{"formula": "CrFe3", "sg": "R-3m", "xc": "DFT (PBEsol)", "V/N [Å3/atom]": 10.9}